| crystal | space group | system | theory | remark | formation energy [eV] |
|---|---|---|---|---|---|
| α-B | No. 166 | B_i^0, 48-atom supercell, referenced to the pure elements | rev-vdW-DF2 | doubtful: it includes the strain energy of another functional's geometry | 4.88 |